Simulation summary

Q: What does DFT (LDA) give for Ca₃PBr₃ (space group Pm3̄m) (-1% [001] uniaxial strain) (remark: doubtful)?
A: The total (electronic + ionic) dielectric constant is 11.3.

Q: What does DFT (r2SCAN) give for SnPd₂Mg (space group Fm3̄m)?
A: The softest optical mode frequency at q = 0 (negative if unstable) is 96.40 cm⁻¹.